Calculated properties

## amorphous SiO2 film surface with an areal OH density of 4.1/nm², reaction [CHO2]* + MoO2Cl2 → Cl* + [CHO2]MoO2Cl at a full inhibitor layer of HCOOH (bound by HCOOH + OH* → CHO2* + H2O; 4.1 per nm²), 1.45 nm² cell
r2SCAN+rVV10 results
remark: not checked against measurements; one patch of a glass that a learned potential made; the slab has a lower form
reaction energy (from the separated reactants to the adsorbed products): -0.29 eV
reaction energy (from the separated reactants to the separated products): 0.37 eV

## the reaction NiO(EtCp)* → NiO* + (EtCp)* on Ni(111)
r2SCAN+rVV10//rev-vdW-DF2 results
remark: this method puts whole depositions too far uphill
reaction energy (each species adsorbed separately): 0.44 eV

## AlN(0001) surface with 3/4 ML OH and 1/4 ML H2O atop the surface Al atoms, etch step *Al + *OH + HF(g) → *Al-F + H2O(g) (HF turning OH into H2O), 1.00 nm² cell
rev-vdW-DF2//r2SCAN+rVV10 results
remark: not checked against measurements; the polar slab has an unscreened field; the surface is metastable, as it has a lower form
reaction energy (from the separated reactants to the separated products): -0.51 eV
reaction energy (from the separated reactants to the adsorbed products, before desorption): -0.70 eV
desorption energy of the gaseous product: 0.19 eV

## TiN(111) capped with a complete F layer in place of the next N layer, reaction Ru(tmm)(CO)3 → Ru(tmm)(CO)2* + CO (Ru(tmm)(CO)3 = tricarbonyl(trimethylenemethane)ruthenium), 0.93 nm² cell
rev-vdW-DF2//r2SCAN+rVV10 results
remark: not checked against measurements
reaction energy (from the separated reactants to the separated products): 1.48 eV

## clean cobalt (0001) surface, reaction Ti(NMe2)4 → Ti(NMe2)3* + NMe2* (Ti(NMe2)4 = tetrakis(dimethylamido)titanium), 0.84 nm² cell
rev-vdW-DF2//r2SCAN+rVV10 results
remark: not checked against measurements
reaction energy (from the separated reactants to the adsorbed products): -1.76 eV

## reaction TiCpCl3* + Al(CH3)3* → Al(CH3)3Cl* + TiCpCl2* on Al-terminated γ-TiAl(110)
optB88-vdW//rev-vdW-DF2 results
remark: this method puts whole depositions too far uphill
reaction energy (each species adsorbed separately): -0.64 eV

## clean tungsten (110) surface, reaction Mo(cht)(CO)3 → Mo(cht)(CO)3* (between the inhibitors; Mo(cht)(CO)3 = tricarbonyl(cycloheptatriene)molybdenum) at a full inhibitor layer of bis(dimethylamino)dimethylsilane (bound by SiMe2(NMe2)2 → SiC4H12N* + C2H6N*; 1.3 per nm²), 1.48 nm² cell
r2SCAN+rVV10 results
remark: not checked against measurements; the inhibitors move aside, over an unknown barrier
reaction energy (from the separated reactants to the adsorbed products): -3.06 eV

## reaction Ni(CH2CHCH2)(Cp)* → Ni(CH2CHCH)(Cp)* + H* on Ni/Si-terminated NiSi(111)
RPBE//rev-vdW-DF2 results
remark: this method puts whole depositions too far uphill
reaction energy (each species adsorbed separately): -1.13 eV

## NH3* → NH2* + H* on Ir(211)
optB88-vdW//rev-vdW-DF2 results
remark: not checked against measurements
reaction energy (each species adsorbed separately): -0.57 eV

## cyclo[C(CH)CHCHCHCH]* → cyclo[C(C)CHCHCHCH]* + H* on Rh(111)
RPBE//rev-vdW-DF2 results
remark: not checked against measurements
reaction energy (each species adsorbed separately): 0.05 eV

## reaction RuCl4* + Al* → RuCl3* + AlCl* on Al-terminated RuAl(100)
rev-vdW-DF2 results
remark: this method puts whole depositions too far uphill; a bond is so stretched that an adsorbate may be little more than its pieces
reaction energy (each species adsorbed separately): -0.12 eV

## the reaction CH3CH2CH2* → CH3CH2CH* + H* on Mo/N-terminated β-Mo2N(001)
r2SCAN+rVV10//rev-vdW-DF2 results
remark: not checked against measurements
reaction energy (each species adsorbed separately): -0.09 eV